Q: What does ωB97M-V/SMD//B3LYP-D4 with no outer waters give for the aqueous conversion of [FeCl2(OH)(H2O)2]⁻ (trigonal bipyramidal, quintet) to [FeCl2(OH)]⁻ (trigonal planar, quintet) (water in the balanced reaction taken as liquid) (remark: not checked against measurements)?
A: The change in standard Gibbs free energy at 25 °C is 6.1 kJ mol⁻¹.

Q: What does r2SCAN-D4/SMD//B3LYP-D4 with no outer waters give for the aqueous conversion of [GeF(H2O)2]⁺ (trigonal pyramidal, singlet) to [GeF(H2O)4]⁺ (square pyramidal, singlet) (water in the balanced reaction taken as liquid) (remark: not checked against measurements)?
A: The change in standard Gibbs free energy at 25 °C is 16.4 kJ mol⁻¹.

Task: estimate the r2SCAN-D4/SMD//B3LYP-D4 with no outer waters result for the aqueous conversion of [Al(C8H4O4)(H2O)4]⁺ (octahedral, singlet, ligand bound by 2 carboxyl O) to [Al(C8H5O4)(OH)(H2O)4]⁺ (octahedral, singlet, ligand bound by 1 carboxyl O, protonated at carboxyl O) (balanced by liquid water; ligand, in any protonation state: phthalate) (remark: not checked against measurements).
Answer: change in standard Gibbs free energy at 25 °C 7.5 kJ mol⁻¹

Task: estimate the PBE0-D3(BJ)/SMD//B3LYP-D4 with no outer waters result for the aqueous conversion of [VCl2(OH)2(H2O)2]⁻ (octahedral, triplet) to [VCl2(OH)2(H2O)]⁻ (trigonal bipyramidal, triplet) (balanced by liquid water) (remark: not checked against measurements).
Answer: change in standard Gibbs free energy at 25 °C -12.9 kJ mol⁻¹

Q: What does ωB97M-V/SMD//B3LYP-D4 with 12 explicit outer waters and a learned potential's vibrations give for the aqueous conversion of [Pb(HSO4)(H2O)6]⁺ (pentagonal bipyramidal, singlet, ligand bound by 1 sulfuryl O, protonated at sulfuryl O) to [Pb(HSO4)(H2O)5]⁺ (octahedral, singlet, ligand bound by 1 sulfuryl O, protonated at sulfuryl O) (balanced by liquid water; ligand, in any protonation state: sulfate) (remark: not checked against measurements; unsure by about 10 kJ/mol)?
A: The change in standard Gibbs free energy at 25 °C is 10.0 kJ mol⁻¹.

Q: What does r2SCAN-D4/SMD//B3LYP-D4 with no outer waters give for the aqueous conversion of [Bi(C3H4N2)2(H2O)6]³⁺ (distorted dodecahedral, singlet, ligand bound by 2 ring N, protonated at ring N ×2) to [Bi(C3H4N2)2(H2O)4]³⁺ (octahedral, singlet, ligand bound by 2 ring N, protonated at ring N ×2) (balanced by liquid water; ligand, in any protonation state: pyrazole) (remark: not checked against measurements)?
A: The change in standard Gibbs free energy at 25 °C is 6.0 kJ mol⁻¹.

Q: What does LC-ωPBE-D3(BJ)/SMD//B3LYP-D4 with no outer waters give for the aqueous conversion of [Si(C9H6NO)(OH)4]⁻ (trigonal bipyramidal, singlet, ligand bound by 1 phenolic O) to [Si(C9H6NO)(OH)4]⁻ (octahedral, singlet, ligand bound by 1 phenolic O and 1 ring N) (ligand, in any protonation state: 8-hydroxyquinolinate) (remark: not checked against measurements)?
A: The change in standard Gibbs free energy at 25 °C is 0.7 kJ mol⁻¹.

Q: What does ωB97M-V/SMD//B3LYP-D4 with 12 explicit outer waters and a learned potential's vibrations give for the aqueous conversion of [Ce(C6H5O3)(H2O)6]²⁺ (dodecahedral, doublet, ligand bound by 1 carbonyl O and 1 phenolic O) to [Ce(C6H5O3)(H2O)7]²⁺ (capped square antiprismatic, doublet, ligand bound by 1 carbonyl O and 1 phenolic O) (balanced by liquid water; ligand, in any protonation state: maltolate) (remark: not checked against measurements; unsure by about 10 kJ/mol)?
A: The change in standard Gibbs free energy at 25 °C is 6.0 kJ mol⁻¹.

Q: What does LC-ωPBE-D3(BJ)/SMD//B3LYP-D4 with no outer waters give for the aqueous conversion of [Y(C6H4O2)(OH)(H2O)5] (dodecahedral, singlet, ligand bound by 2 phenolic O) to [Y(C6H4O2)(OH)(H2O)4] (pentagonal bipyramidal, singlet, ligand bound by 2 phenolic O) (balanced by liquid water; ligand, in any protonation state: catecholate) (remark: not checked against measurements)?
A: The change in standard Gibbs free energy at 25 °C is -20.2 kJ mol⁻¹.

Task: estimate the LC-ωPBE-D3(BJ)/SMD//B3LYP-D4 with no outer waters result for the aqueous conversion of [In(CN)(H2O)5]²⁺ (octahedral, singlet, ligand bound by 1 C) to [In(CN)(H2O)6]²⁺ (pentagonal bipyramidal, singlet, ligand bound by 1 C) (balanced by liquid water; ligand, in any protonation state: cyanide) (remark: not checked against measurements).
Answer: change in standard Gibbs free energy at 25 °C 24.6 kJ mol⁻¹

Q: What does LC-ωPBE-D3(BJ)/SMD//B3LYP-D4 with no outer waters give for the aqueous conversion of [Ba(C2H4NO2)(H2O)8]⁺ (capped square antiprismatic, singlet, ligand bound by 1 carboxyl O) to [Ba(C2H4NO2)(H2O)6]⁺ (capped trigonal prismatic, singlet, ligand bound by 1 carboxyl O) (balanced by liquid water; ligand, in any protonation state: glycinate) (remark: not checked against measurements)?
A: The change in standard Gibbs free energy at 25 °C is -14.4 kJ mol⁻¹.

Q: What does LC-ωPBE-D3(BJ)/SMD//B3LYP-D4 with no outer waters give for the aqueous conversion of [Ce(C2HO4)(H2O)8]³⁺ (capped square antiprismatic, singlet, ligand bound by 1 carboxyl O, protonated at carboxyl O) to [Ce(C2HO4)(H2O)6]³⁺ (square antiprismatic, singlet, ligand bound by 2 carboxyl O, protonated at carboxyl O) (balanced by liquid water; ligand, in any protonation state: oxalate) (remark: not checked against measurements)?
A: The change in standard Gibbs free energy at 25 °C is -23.8 kJ mol⁻¹.

Task: estimate the ωB97M-V/SMD//B3LYP-D4 with no outer waters result for the aqueous conversion of [Zn(C6H6NO6)(H2O)2]⁻ (distorted octahedral, singlet, ligand bound by 1 amine N and 3 carboxyl O) to [Zn(C6H6NO6)(H2O)3]⁻ (octahedral, singlet, ligand bound by 1 amine N and 2 carboxyl O) (balanced by liquid water; ligand, in any protonation state: nitrilotriacetate) (remark: not checked against measurements).
Answer: change in standard Gibbs free energy at 25 °C 25.5 kJ mol⁻¹

Q: What does PBE0-D3(BJ)/SMD//B3LYP-D4 with no outer waters give for the aqueous conversion of [Zr(C6H5O3)(OH)3(H2O)] (distorted octahedral, singlet, ligand bound by 1 carbonyl O and 1 phenolic O) to [Zr(C6H5O3)(OH)3] (trigonal bipyramidal, singlet, ligand bound by 1 carbonyl O and 1 phenolic O) (balanced by liquid water; ligand, in any protonation state: maltolate) (remark: not checked against measurements)?
A: The change in standard Gibbs free energy at 25 °C is 7.4 kJ mol⁻¹.

Q: What does ωB97M-V/SMD//B3LYP-D4 with no outer waters give for the aqueous conversion of [Ga(C7H6N2)(OH)(H2O)4]²⁺ (octahedral, singlet, ligand bound by 1 ring N, protonated at ring N) to [Ga(C7H6N2)(OH)(H2O)3]²⁺ (trigonal bipyramidal, singlet, ligand bound by 1 ring N, protonated at ring N) (balanced by liquid water; ligand, in any protonation state: benzimidazole) (remark: not checked against measurements)?
A: The change in standard Gibbs free energy at 25 °C is 10.4 kJ mol⁻¹.

Q: What does r2SCAN-D4/SMD//B3LYP-D4 with no outer waters give for the aqueous conversion of [AsO(C6H4O2)]⁻ (trigonal pyramidal, singlet, ligand bound by 2 phenolic O) to [As(C6H4O2)(OH)2]⁻ (seesaw, singlet, ligand bound by 2 phenolic O) (balanced by liquid water; ligand, in any protonation state: catecholate) (remark: not checked against measurements)?
A: The change in standard Gibbs free energy at 25 °C is 11.0 kJ mol⁻¹.

Q: What does ωB97M-V/SMD//B3LYP-D4 with 12 explicit outer waters and a learned potential's vibrations give for the aqueous conversion of [Sn(C6H5O2)(H2O)2]⁺ (seesaw, singlet, ligand bound by 1 phenolic O and 1 phenolic OH, protonated at coordinated phenolic O) to [Sn(C6H5O2)(H2O)3]⁺ (seesaw, singlet, ligand bound by 1 phenolic O, protonated at phenolic O) (balanced by liquid water; ligand, in any protonation state: catecholate) (remark: not checked against measurements; unsure by about 10 kJ/mol)?
A: The change in standard Gibbs free energy at 25 °C is 18.0 kJ mol⁻¹.

Q: What does ωB97M-V/SMD//B3LYP-D4 with no outer waters give for the aqueous conversion of [Pd(C2H6NO)(H2O)2]⁺ (square planar, singlet, ligand bound by 1 alcohol O and 1 amine N) to [Pd(C2H7NO)(OH)(H2O)]⁺ (square planar, singlet, ligand bound by 1 alcohol OH and 1 amine N, protonated at coordinated alcohol O) (balanced by liquid water; ligand, in any protonation state: ethanolamine) (remark: not checked against measurements)?
A: The change in standard Gibbs free energy at 25 °C is 5.6 kJ mol⁻¹.

Q: What does r2SCAN-D4/SMD//B3LYP-D4 with no outer waters give for the aqueous conversion of [Hg(C3H4N2)2(H2O)2]²⁺ (roughly seesaw, singlet, ligand bound by 2 ring N, protonated at ring N ×2) to [Hg(C3H4N2)2(H2O)]²⁺ (T-shaped, singlet, ligand bound by 2 ring N, protonated at ring N ×2) (balanced by liquid water; ligand, in any protonation state: imidazole) (remark: not checked against measurements)?
A: The change in standard Gibbs free energy at 25 °C is -1.8 kJ mol⁻¹.

Task: estimate the LC-ωPBE-D3(BJ)/SMD//B3LYP-D4 with no outer waters result for the aqueous conversion of [Ru(C6H4O2)2(OH)(H2O)]²⁻ (octahedral, doublet, ligand bound by 4 phenolic O) to [Ru(C6H4O2)2(OH)]²⁻ (square pyramidal, quartet, ligand bound by 4 phenolic O) (balanced by liquid water; ligand, in any protonation state: catecholate) (remark: not checked against measurements).
Answer: change in standard Gibbs free energy at 25 °C 49.2 kJ mol⁻¹

Q: What does LC-ωPBE-D3(BJ)/SMD//B3LYP-D4 with no outer waters give for the aqueous conversion of [Ru(C2H6NO)(C2H7NO)(H2O)2]²⁺ (octahedral, doublet, ligand bound by 1 alcohol O, 1 alcohol OH and 2 amine N, protonated at coordinated alcohol O) to [Ru(C2H6NO)(C2H7NO)(H2O)3]²⁺ (octahedral, doublet, ligand bound by 1 alcohol O and 2 amine N, protonated at alcohol O) (balanced by liquid water; ligand, in any protonation state: ethanolamine) (remark: not checked against measurements)?
A: The change in standard Gibbs free energy at 25 °C is 30.3 kJ mol⁻¹.

Q: What does LC-ωPBE-D3(BJ)/SMD//B3LYP-D4 with no outer waters give for the aqueous conversion of [Ti(NO3)(H2O)5]²⁺ (pentagonal bipyramidal, doublet, ligand bound by 2 O) to [Ti(NO3)(H2O)7]²⁺ (square antiprismatic, doublet, ligand bound by 1 O) (balanced by liquid water; ligand, in any protonation state: nitrate) (remark: not checked against measurements)?
A: The change in standard Gibbs free energy at 25 °C is 52.1 kJ mol⁻¹.

Task: estimate the ωB97M-V/SMD//B3LYP-D4 with no outer waters result for the aqueous conversion of [Sr(C3H3O4)(H2O)6]⁺ (dodecahedral, singlet, ligand bound by 2 carboxyl O, protonated at carboxyl O) to [Sr(C3H3O4)(H2O)5]⁺ (pentagonal bipyramidal, singlet, ligand bound by 2 carboxyl O, protonated at carboxyl O) (balanced by liquid water; ligand, in any protonation state: malonate) (remark: not checked against measurements).
Answer: change in standard Gibbs free energy at 25 °C 6.5 kJ mol⁻¹

Task: estimate the PBE0-D3(BJ)/SMD//B3LYP-D4 with no outer waters result for the aqueous conversion of [Sb(O2)(OH)5]²⁻ (octahedral, singlet, ligand bound by 1 O) to [SbO(HO2)(OH)4]²⁻ (octahedral, singlet, ligand bound by 1 O, protonated at O) (balanced by liquid water; ligand, in any protonation state: peroxide) (remark: not checked against measurements).
Answer: change in standard Gibbs free energy at 25 °C -1.5 kJ mol⁻¹

Task: estimate the r2SCAN-D4/SMD//B3LYP-D4 with no outer waters result for the aqueous conversion of [Fe(C10H13N2O8)(H2O)] (distorted octahedral, sextet, ligand bound by 2 amine N and 3 carboxyl O, protonated at carboxyl O) to [Fe(C10H13N2O8)(H2O)] (pentagonal bipyramidal, sextet, ligand bound by 2 amine N and 4 carboxyl O, protonated at carboxyl O) (ligand, in any protonation state: ethylenediaminetetraacetate) (remark: not checked against measurements).
Answer: change in standard Gibbs free energy at 25 °C -9.8 kJ mol⁻¹

Q: What does ωB97M-V/SMD//B3LYP-D4 with no outer waters give for the aqueous conversion of [Ca(C2H5O7P2)(H2O)6]⁻ (distorted capped trigonal prismatic, singlet, ligand bound by 1 phosphoryl O, protonated at alcohol O and phosphoryl O) to [Ca(C2H5O7P2)(H2O)5]⁻ (pentagonal bipyramidal, singlet, ligand bound by 2 phosphoryl O, protonated at alcohol O and phosphoryl O) (balanced by liquid water; ligand, in any protonation state: 1-hydroxyethane-1,1-diphosphonate) (remark: not checked against measurements)?
A: The change in standard Gibbs free energy at 25 °C is -4.5 kJ mol⁻¹.

Q: What does ωB97M-V/SMD//B3LYP-D4 with 12 explicit outer waters and a learned potential's vibrations give for the aqueous conversion of [Sn(C5H7O2)(OH)(H2O)] (seesaw, singlet, ligand bound by 2 carbonyl O) to [Sn(C5H7O2)(OH)] (trigonal pyramidal, singlet, ligand bound by 2 carbonyl O) (balanced by liquid water; ligand, in any protonation state: acetylacetonate) (remark: not checked against measurements; unsure by about 10 kJ/mol)?
A: The change in standard Gibbs free energy at 25 °C is 12.0 kJ mol⁻¹.

Task: estimate the ωB97M-V/SMD//B3LYP-D4 with no outer waters result for the aqueous conversion of [Zr(C6H12NO3)(OH)(H2O)] (distorted octahedral, singlet, ligand bound by 3 alcohol O and 1 amine N) to [Zr(C6H12NO3)(OH)] (trigonal bipyramidal, singlet, ligand bound by 3 alcohol O and 1 amine N) (balanced by liquid water; ligand, in any protonation state: triethanolamine) (remark: not checked against measurements).
Answer: change in standard Gibbs free energy at 25 °C -3.7 kJ mol⁻¹

Task: estimate the LC-ωPBE-D3(BJ)/SMD//B3LYP-D4 with no outer waters result for the aqueous conversion of [Sr(C5H7O2)(OH)(H2O)5] (distorted dodecahedral, singlet, ligand bound by 2 carbonyl O) to [Sr(C5H7O2)(OH)(H2O)4] (capped trigonal prismatic, singlet, ligand bound by 2 carbonyl O) (balanced by liquid water; ligand, in any protonation state: acetylacetonate) (remark: not checked against measurements).
Answer: change in standard Gibbs free energy at 25 °C -5.0 kJ mol⁻¹

Task: estimate the ωB97M-V/SMD//B3LYP-D4 with 12 explicit outer waters and a learned potential's vibrations result for the aqueous conversion of [Cd(C4H4O6)(OH)(H2O)2]⁻ (octahedral, singlet, ligand bound by 2 alcohol OH and 1 carboxyl O, protonated at coordinated alcohol O ×2) to [Cd(C4H3O6)(H2O)4]⁻ (octahedral, singlet, ligand bound by 1 alcohol O and 1 carboxyl O, protonated at alcohol O) (balanced by liquid water; ligand, in any protonation state: L-tartrate) (remark: not checked against measurements; unsure by about 10 kJ/mol).
Answer: change in standard Gibbs free energy at 25 °C 9.0 kJ mol⁻¹

Task: estimate the LC-ωPBE-D3(BJ)/SMD//B3LYP-D4 with no outer waters result for the aqueous conversion of [Co(C3H4N2)(H2O)5]³⁺ (octahedral, singlet, ligand bound by 1 ring N, protonated at ring N) to [Co(C3H4N2)(H2O)5]³⁺ (octahedral, quintet, ligand bound by 1 ring N, protonated at ring N) (ligand, in any protonation state: imidazole) (remark: not checked against measurements; a species may have a lower form).
Answer: change in standard Gibbs free energy at 25 °C -11.8 kJ mol⁻¹

Task: estimate the ωB97M-V/SMD//B3LYP-D4 with no outer waters result for the aqueous conversion of [Sn(NH3)(H2O)4]²⁺ (roughly square pyramidal, singlet) to [Sn(NH3)(H2O)3]²⁺ (seesaw, singlet) (water in the balanced reaction taken as liquid) (remark: not checked against measurements).
Answer: change in standard Gibbs free energy at 25 °C -2.7 kJ mol⁻¹